Computed values

r2SCAN+D3(BJ) gives a sheet of Bi3SbSe3Te3 in Cm (2 layers) (remark: doubtful) an ionization energy of 5.28 eV.
GGA-PBEsol gives a (11-20) slab of gallium aluminum arsenide (GaAl2As3) in P3m1, #156 (8.0-Å-thick slab) an ionization energy of 5.27 eV.
PBE0@PBE predicts that a two-dimensional crystal of AgNO2 in Imm2, #44 (3 layers thick) has an ionization energy of 7.84 eV.
DFT-LDA predicts that the (110) surface of YScInN3 in I4mm (7.0 Å film) has an ionization energy of 4.06 eV.
r2SCAN+rVV10 predicts that a two-dimensional crystal of S4Se2Zr3 in P-1, #2 (2 layers thick) has an ionization energy of 6.46 eV.
GGA-PBE gives a (110) slab of calcium chloride (CaCl2) in Fm-3m, #225 (4.7-Å-thick slab) an ionization energy of 6.63 eV.
GGA-PBEsol gives the (11-20) surface of HfSiC2 in P63mc (6.6 Å film) an ionization energy of 3.74 eV.
HSE06@PBE predicts that a sheet of Li3AlGa2S6 in C2 (3 layers) has an ionization energy of 7.37 eV.
HSE06@PBE gives a sheet of AuTlI4 in P21/c (2 layers) an ionization energy of 6.34 eV.
optB88-vdW predicts that a two-dimensional crystal of tetradymite (Bi2STe2) (2 layers thick) has an ionization energy of 5.51 eV.
GGA-PBEsol gives a (100) slab of bronze-phase O2Ti (11.6-Å-thick slab) (remark: doubtful: the cell's symmetry or starting geometry may have kept it from a lower structure) an ionization energy of 6.10 eV. In the lab, O2Ti (anatase, I41/amd) shows an ionisation energy of 7.3 eV (valence band maximum relative to vacuum).
HSE06@PBE predicts that a (100) slab of tin hafnium oxide (SnHfO4) in Cmmm, #65 (6.8-Å-thick slab) has an ionization energy of 8.92 eV.
GGA-PBEsol predicts that the (010) surface of HfZrO4 in Pc (5.0 Å film) has an ionization energy of 7.25 eV.
PBE+D3(BJ) gives a two-dimensional crystal of SSeW in R3m, #160 (1L) (remark: doubtful) an ionization energy of 5.02 eV.
GGA-PBEsol gives a (110) slab of rock-salt BaS in Fm-3m, #225 (20.2-Å-thick slab) an ionization energy of 3.85 eV. In experiments on BaS (cubic, Fm-3m), the ionisation energy is 4.9 eV (298 K, photoelectric threshold).
r2SCAN+rVV10 gives a sheet of SnBiSbTe4 in R3m (2 layers) (remark: doubtful) an ionization energy of 4.96 eV.
DFT-LDA predicts that a (11-20) slab of indium gallium aluminum nitride (In2GaAlN4) in P3m1, #156 (5.1-Å-thick slab) has an ionization energy of 5.52 eV.
PBE+D3 gives a (100) slab of calcium cadmium fluoride (CaCdF4) in Pmmn, #59 (3.9-Å-thick slab) an ionization energy of 7.45 eV.
revTPSS gives a two-dimensional crystal of GeSe an ionization energy of 4.32 eV.
TPSS predicts that a two-dimensional crystal of PtS2Se6Sn3 (remark: doubtful) has an ionization energy of 6.00 eV.
r²SCAN predicts that the (010) surface of PbSnS2 in Amm2 (10.2 Å film) has an ionization energy of 4.98 eV.
revTPSS gives a two-dimensional crystal of ordered Mg0.75Cd0.25I2 an ionization energy of 6.54 eV.
DFT-LDA gives a (010) slab of As3Ga4InSb2 in Cm, #8 (8.4-Å-thick slab) an ionization energy of 4.86 eV.
GGA-PBE predicts that a (11-20) slab of ordered AlAs0.5P0.5 in P3m1, #156 (7.8-Å-thick slab) has an ionization energy of 5.77 eV.